1. WO3 [Cmcm], +1.2% uniaxial strain along [001]: r²SCAN d_max from W to its first coordination shell 2.086 Å, strain averaged over the two transverse directions -0.359 %
2. Mo2WTaSe8 [Pmm2], ε_biax = +3% in the (010) plane: PBE+D3(BJ) d_max from W to its first coordination shell 2.561 Å, strain along the (010) plane normal -1.066 %
3. W2MoO9 [Cmmm], +1.2% uniaxial strain along [010]: GGA-PBEsol d_max from W to its first coordination shell 1.919 Å, strain averaged over the two transverse directions -0.152 %
4. Mo3WO12 [Pm], ε_biax = +1.5% in the (001) plane: rVV10 d_max from W to its first coordination shell 2.180 Å, strain along the (001) plane normal -2.163 %